{"formula": "amorphous In-Ga-Zn-O (In:Ga:Zn = 1:4:1)", "case": "Zn atom (bonded to 4 O; 3.64 Å from the defect) at an O vacancy (charge +2; the missing O was bonded to 2 Ga and 1 Zn; nearest metals Zn at 2.0 Å, Ga at 2.4 Å, Ga at 3.0 Å, Zn at 3.5 Å and In at 3.6 Å)", "xc": "DFT-r2SCAN", "remark": "not checked against measurements; a learned potential made the glass; without the cell's charged background, about 0.2 eV higher per unit of positive charge; with the core hole its sign may differ", "initial-state Zn 1s core-level shift (CLS) from the mean Zn binding energy in the defect-free film [eV]": 0.37, "initial-state ΔBE(Zn 1s) vs. the same atom without the defect [eV]": 0.15}
{"formula": "gas-phase reaction AlMeCl2(NCMe) → AlMeCl2 + MeCN", "case": "NCMe: acetonitrile", "xc": "a collision-limit estimate on ωB97M-V//PBE0-D3(BJ)", "remark": "not checked against measurements", "upper bound on log10(k∞/s⁻¹) at 200 °C": 6.9, "upper bound on log10(k∞/s⁻¹) at 300 °C": 8.7, "upper bound on log10(k∞/s⁻¹) at 400 °C": 10.0}
{"formula": "Al(C2H5)3 adsorbed on Al/Cu-terminated η2-CuAl(001) (axes b < c < a)", "xc": "detailed balance with unit sticking on rev-vdW-DF2", "remark": "this method missed its lab check on binding energies; some starts fell apart, so it may be short-lived", "log10 k_des(200 °C) in s⁻¹": 3.3, "log10 k_des(300 °C) in s⁻¹": 5.9, "log10 k_des(400 °C) in s⁻¹": 7.7}
{"formula": "β-Ga2O3", "sg": "C2/m", "case": "Ca on Ga's site, charge 0, spin 1/2, on the Ga site with 6 O at a mean 2.00 Å, about C1 symmetry, nucleus: Ga with 4 O at 1.81 to 1.91 Å, 1.91 Å from the atom with the most spin", "xc": "r2SCAN on HSE06 geometries", "remark": "the isotropic part lacks core polarization; in a test radical the isotropic part was over 25% off the all-electron value", "Fermi contact term for ⁶⁹Ga [MHz]": -74.2, "dipolar hyperfine coupling T(⁶⁹Ga) (A∥ = A_iso + 2T) [MHz]": 1.52}
{"formula": "gas-phase dissociative ionization e⁻ + GeHEt3 → GeEt3⁺ + H + 2 e⁻", "xc": "CCSD(T)//ωB97X-D3(BJ)", "remark": "not checked against measurements", "thermochemical reaction threshold ΔE(0 K) [eV]": 9.77}
{"formula": "Si-Si bond cleavage in Si(SiH3)(OH)2-SiH3 (a cluster model of silicon) by HF in aqueous solution", "case": "4 further explicit waters, etchant at 1 mol/L, associative path", "xc": "ωB97M-V/C-PCM//B3LYP-D4", "remark": "this method missed its lab check; the change with temperature is unreliable", "decadic logarithm of the Eyring–Polanyi rate per bond in s⁻¹ at 80 °C with etchant at 1 mol dm⁻³": -0.4}
{"formula": "polar orthorhombic (Pca21) Hf0.25Zr0.75O2 with Y on 12.5% of the cation sites and compensating vacancies on 3.12% of the O sites", "case": "stress-free, one quasi-random Zr21Hf7Y4O62 cell, lowest unconstrained path found for polarization reversal in 32 formula units", "xc": "r2SCAN+rVV10", "remark": "a more distorted form of the stress-free polar phase is lower", "transition-state volume per cation [Å3]": 34.22, "calculated VBM–CBM gap (at the transition state) [eV]": 4.3}
{"formula": "Ti2AlN", "sg": "P63/mmc", "case": "Sb on N's site", "xc": "PBEsol on r2SCAN geometries", "remark": "not checked against measurements", "E_sol(Sb) vs. bulk Sb and N2 [eV]": 9.63}